At the DFT (PBEsol) level, SrPdH2 (R-3m) shows a compression modulus of 40 GPa.
According to PET-MAD-S 1.6 (machine-learned potential), Ni$_4$SeO$_3$ (I$\bar{4}$2m, #121) has an arithmetic mean of the Voigt and Reuss shear moduli of 35.38 GPa, a Hill-averaged Young's modulus of 99.30 GPa, a maximum phonon frequency at Γ (simulation cell) of 651.4 cm^-1, a mixing energy relative to NiO and NiSe in the P42/mmc structure of 218.9 meV/atom, a polycrystalline Poisson's ratio ν (Hill average) of 0.403 and a polycrystalline longitudinal sound velocity of 5.798 km s⁻¹.
According to DFT (PBEsol), MgLaCu$_2$ (Fm$\bar{3}$m, #225) has a volume of 19.6 Å³/atom.
According to DFT (PBEsol), HfCuNiAl (F$\bar{4}$3m, #216) has a formation energy of -0.51 eV/atom.
At the DFT (PBEsol) level, SrLaRu$_2$Ge$_2$ (P4mm, #99) shows a volume of 22.0 Å³/atom.
At the PBEsol+D3(BJ) level, RbKF2 (R-3m) shows a formation energy of -2.98 eV/atom.
According to r2SCAN meta-GGA, ordered CdSe$_{0.25}$Te$_{0.75}$ (Pmm2, #25) has a formation energy of -0.61 eV/atom.
According to optPBE-vdW, Zr8HfTiGa2 (I4/mmm) (remark: doubtful: it includes the strain energy of another functional's geometry) has a mixing energy relative to Zr$_4$TiGa and Zr$_4$HfGa in the P4/mmm structure of 1.694 meV/atom.
At the optB88-vdW level, SnSi5 (P3m1) (+1.5% biaxial strain in the (0001) plane) shows an E$_{strain}$ of 5.245 meV/atom and a mean in-plane stress σ$_∥$ (positive = tensile) of 2.439 GPa.
At the PET-OMat-S (machine-learned potential) level, BiInSe$_3$ (P2$_1$/m, #11) shows a Debye characteristic temperature from elastic data of 142.5 K.
At the SevenNet-l3i5 (machine-learned potential) level, Bi$_2$ScO$_4$F (C2/m, #12) (remark: without LO-TO splitting) shows a highest optical phonon frequency at Γ of 519 cm^-1.
According to HSE06+D3, CSe (Pnma, #62) has a volume of 32.9 Å³/atom.